Calculated properties

Compound & System & Method & Remark & z$_X$,mid − (z$_{M1}$ + z$_{M2}$)/2 at s = 0.3 Å [Å] & z$_X$,mid − (z$_{M1}$ + z$_{M2}$)/2 at s = 0.58 Å [Å] & z$_X$,mid − (z$_{M1}$ + z$_{M2}$)/2 at s = 0.86 Å [Å] & z$_X$,mid − (z$_{M1}$ + z$_{M2}$)/2 at s = 1.14 Å [Å] & z$_X$,mid − (z$_{M1}$ + z$_{M2}$)/2 at s = 1.42 Å [Å] & z$_X$,mid − (z$_{M1}$ + z$_{M2}$)/2 at s = 1.69 Å [Å] \\
\hline
Ga$_2$S$_3$ monolayer in the α-In$_2$Se$_3$ structural family & at -1% biaxial strain, uniform polarization reversal at fixed lattice, starting with the fourfold metal below and sixfold above, s is the path length over all atoms & r2SCAN+rVV10 & not checked against measurements & 0.32 & 0.30 & 0.25 & 0.20 & 0.13 & 0.07 \\